Calculated properties

r2SCAN+rVV10 predicts that one H2O molecule in amorphous-phase TiSi₂O₆ (remark: not checked against measurements; a learned potential made the glass) has a solution energy at the lowest site (from the free gas, negative if bound, median over 5 cells) of -1.13 eV and a solution energy at the lowest site with zero-point energy (from the free gas, negative if bound, median over 5 cells) of -1.00 eV.
PBE0-D3(BJ) on r2SCAN+rVV10 geometries gives one Ar atom in amorphous-phase SnO₂ (remark: not checked against measurements; a learned potential made the glass) a solution energy at the lowest site (from the free gas, negative if bound, median over 5 cells) of 1.70 eV.